HSE06 on r²SCAN geometries run on AlAs (space group F-43m) doped with Ge to 1.4×10²¹ cm⁻³ (6.25% substitution of As), regularly spaced neutral dopants, constrained to the pristine r2SCAN cell, no SO coupling (remark: not checked against measurements) finished: penetration of the Fermi level into the valence band of the impurity-free host with as many holes in a uniform negative background = 0.241 eV
HSE06 at r²SCAN's lattice run on monoclinic ZrO2 (P21/c), C on O's site next to Nb on Zr's site, charge -2, at a 4-fold site of O, C1 symmetry finished: C–Nb bond length at the defect = 2.019 angstrom
optB88-vdW//rev-vdW-DF2 run on the reaction IrCl* → Ir* + Cl* on Al/Ir-terminated IrAl(110) precovered with 3.9 I per nm², 1.02 nm² cell (remark: the same calculation in rev-vdW-DF2 missed its lab check on clean surfaces' barriers) finished: reaction barrier measured from the adsorbed reactant = 0.51 eV, activation barrier for the back reaction starting from separately adsorbed products = 0.26 eV, change in transition-state energy from the clean surface, with both energies relative to the gas = 0.15 eV
ωB97X-D3(BJ) run on reactant complex (RC) of SnCl2 + CH3CH(CH3)OH → Sn(CH3CH(CH3)O)Cl + HCl, a gas-phase protolysis, spin singlet finished: S_rel (298 K, 1 bar, separated reactants as zero) = -165.3 J/(mol K), Hirshfeld charge of the first reactant fragment = -0.21 e
HSE06 on r²SCAN geometries run on amorphous multicomponent oxide with In, Ga and Zn cations in a mole ratio of 2:3:1, In atom (bonded to 5 O; 3.81 Å from the defect) at an O vacancy holding one H (charge +1; as H on metal; the missing O was bonded to 1 In and 2 Ga; nearest metals Ga at 1.8 Å, In at 1.9 Å, Ga at 2.8 Å, Ga at 3.3 Å and Ga at 3.4 Å) (remark: such values missed their lab check, which had only other elements; a learned potential made the glass) finished: ¹¹⁵In quadrupolar coupling constant C_Q = 213 MHz
HSE06 ΔSCF on r²SCAN+rVV10 geometries run on dimerized (100) face of Si0.5Ge0.5, each dimer carrying OH on its silicon atom and H on its germanium atom, with the OH groups zigzagging from side to side along the row, surface O atom (bonded to Si, and to Ti of the adsorbate; level with the adsorbate-free surface's top heavy atom) beside the adsorbed product of the step O-H* + Ti(NMe2)4 → O-Ti(NMe2)3* + HNMe2, surface concentration Γ = 0.82 nm⁻² (remark: its lab check passed, but had no case like this; one random arrangement of the alloy; the product may have lower forms) finished: O 1s binding energy (referenced to the vacuum level of the adsorbate-free surface, calibrated to one measured line) = 534.71 eV
PBE0-D3(BJ)/SMD//B3LYP-D4 run on aqueous cleavage of the In-O bond of In(OH)2(H2O)-OSn(OH)3 (a cluster model of an oxide of In, Ga, Zn or Sn, such as IGZO or ITO) by F⁻, with 3 extra explicit water molecules and 1 M etchant, route where the new group first attaches to the metal (remark: this method missed its lab check; the metal has fewer neighbors than in many solids, so may react far more easily than its film; the metal may hold too few waters; ωB97M-V's barriers on metals are below measured ones; forms with a further bridge, which can be much lower, were left out) finished: largest free energy barrier at 25 °C measured from the reactants or any preceding minimum = 35.3 kJ mol⁻¹, log10(k_Eyring/s⁻¹) per bond at 25 °C with 1 mol/L etchant = 6.6
LAK on r²SCAN geometries run on amorphous multicomponent oxide with In, Ga and Zn cations in a mole ratio of 3:1:2, Zn atom (bonded to 4 O; 3.60 Å from the defect) at an O vacancy (charge +2; the missing O was bonded to 1 In, 2 Ga and 1 Zn; nearest metals Zn at 2.2 Å, Ga at 2.3 Å, Ga at 2.4 Å, In at 2.5 Å and Zn at 3.4 Å) (remark: such values missed their lab check; a learned potential made the glass) finished: ⁶⁷Zn NMR quadrupolar coupling parameter C_Q = -20.6 MHz
DD-RSH-CAM run on orthorhombic Sb2Se3, I-on-Se substitution (ISe), Wyckoff position 4c, coordinated by 3 Sb at an average distance of 2.76 Å (remark: a lower state may be missing; this method missed its lab check) finished: (+/-) charge transition level above the VBM = 1.19 eV, (+/-) charge transition level below the CBM = 0.18 eV
RPBE//rev-vdW-DF2 run on reaction H2* → 2 H* on Al-terminated Al3Ta(110) precovered with 3.6 N(CH3)2 per nm², supercell area of 1.4 nm² (remark: not checked against measurements) finished: reaction energy with each species adsorbed separately = -0.33 eV
LDA on r²SCAN+rVV10 geometries run on unsupported (111) nanosheet comprising 6 cationic layers of orthorhombic Pca21-HfO2, P along [001], 1×2 supercell, 2 each of OH⁻ on the (+) polar surface and H⁺ on the (−) polar surface, Hf-site doping with 2 Y plus 1 O vacancy per 90 Å² supercell, Y in cation layer 1 counted from the (−) surface (remark: the same calculation in r2SCAN+rVV10 missed its lab check) finished: segregation energy ΔE_seg (zero for Y at the film centre, negative = more stable) = -1.152 eV per Y
RPBE//rev-vdW-DF2 run on the reaction AlI3* → AlI2* + I* on Al-terminated Al3Ti(110) precovered with 6.4 I per nm², 1.4 nm² cell (remark: the layer rearranges into a higher form than its reference, and a lower one may exist; an adsorbed state may be short-lived; it may split as it lands; the layer has a lower arrangement that the search missed; the surface itself rearranges; only an estimate, as no saddle converged; the reactant is unbound in this method, so this means little) finished: reaction barrier measured from the adsorbed reactant = 0.66 eV
ωB97X-D3(BJ) run on the gas-phase protolysis Si(OCH3)4 + HCOOH → Si(OCH3)3(OCHO) + CH3OH finished: singlet TS entropy relative to isolated reactants (T = 298 K, p = 1 bar) = -212.7 J/(mol K), ΔE_ZPE (singlet TS minus separated reactants) = 8.8 kJ mol⁻¹
RPBE//rev-vdW-DF2 run on RuH2(PF3)2/RuAl(110) with mixed Al/Ru termination (remark: the same calculation in rev-vdW-DF2 missed its lab check; a bond is so stretched that an adsorbate may be little more than its pieces; a ligand is bound by another atom than usual) finished: formation energy relative to Ru(s), HF(g), PH3(g) and H2(g) = -3.57 eV
HSE06-D3(BJ)//r²SCAN+rVV10 run on Si(110) terminated with one H per outermost Si atom, etch step (*Si)(*SiH)SiBr2 + Br(g) → (*SiH)SiBr3 + *Si• (Br• breaking the Si-Si back bond; once the site has reacted with 1 HBr), 1.25 nm² supercell (remark: not checked against measurements; without the halogen atom's spin-orbit coupling) finished: reaction energy with the separated reactants as the zero of energy = -2.59 eV
HSE06 on r²SCAN geometries run on InGaZnO4 (amorphous, quench rate = 3 K/ps), O atom (bonded to 2 Ga and 1 Zn; 2.97 Å from the defect) at an O vacancy with one H 3.4 Å away (charge -1; as H on metal; the missing O was bonded to 2 Ga and 2 Zn; the metals nearest to the vacant site are Zn at 1.3 Å, Zn at 1.6 Å, Ga at 2.3 Å, In at 2.8 Å and Ga at 3.2 Å) (remark: such values missed their lab check; a learned potential made the glass; it may ionize in a larger cell; metals trap two of the electrons, and in HSE06 such forms are almost never as stable as charge +1) finished: ¹⁷O quadrupole coupling constant (C_Q) = 4.00 MHz